Computed values

DFT-PBEsol predicts that RuNiCo$_{6}$ [Pmm2, #25] has a density of states N(E) averaged over approximately E$_{F}$ ± 0.2 eV of 1.098 states/eV per atom, a spin polarization near E$_{F}$ of -17.65 % and a largest atomic spin magnetic moment of 1.628 Bohr magnetons.
DFT-r2SCAN gives Zr$_{4}$Ni [Fmmm, #69] (at the lattice parameters of Nb$_{4}$Ni) a mean nearest-neighbor separation of 2.621 Å and a mean first-shell distance ⟨R⟩ for the Zr site of 2.950 Å.
Stillinger-Weber (force field) predicts that Hg$_{4}$ZnSeTe$_{4}$ [I-4m2, #119] has a bulk modulus B$_{0}$ of 46 GPa.
optPBE-vdW predicts that Hf$_{2}$CAs [P6$_{3}$/mmc, #194] has a formation energy of -1.02 eV atom⁻¹.
DFT-PBEsol predicts that Hf$_{3}$Ti$_{3}$CoSb$_{2}$ [P-62m, #189] has a density of states N(E) averaged over approximately E$_{F}$ ± 0.2 eV of 0.745 states/eV per atom, a shear modulus (VRH average) of 69.86 GPa, a VRH Young's modulus of 178.3 GPa, a single-crystal elastic constant C11 of 232.4 GPa, a single-crystal elastic constant C12 of 106.9 GPa and a single-crystal elastic constant C13 of 81.80 GPa.
TM gives KMn$_{2}$Cl$_{7}$ [Cmmm, #65] (remark: not the ground state; doubtful: it includes the strain energy of another functional's geometry) a formation energy of -1.22 eV atom⁻¹.
rVV10 predicts that NiSnBi [R-3m, #166] has a single-crystal elastic constant C33 of 59.36 GPa, a single-crystal elastic constant C44 of 12.73 GPa, a Voigt-Reuss-Hill Poisson ratio ν$_{VRH}$ of 0.351, a v$_{L}$ (polycrystal) of 2.959 km s⁻¹, a v$_{t}$ (polycrystal) of 1.418 km s⁻¹ and a Debye temperature from elastic wave velocities of 164.3 K.
DFT-PBEsol gives MnPt3Ni4 [P4/mmm] (-0.5% biaxial strain in the (001) plane) (remark: not the ground state) a net spin moment of 0.83 μB per atom.